Within DFT-r2SCAN, a (100) thin film of PtZn3 (approx. thickness 8 Å, Pd instead of the outermost Pt) is found to have a calculated energy gap of 0.0 eV.
The (1 1 0) facet of monoclinic Li3SbO4 (lithium orthoantimonate) [P2/c, monoclinic] (film 7.6 angstroms in thickness) was studied in DFT-HSE06, where its calculated energy gap equals 3.2 eV.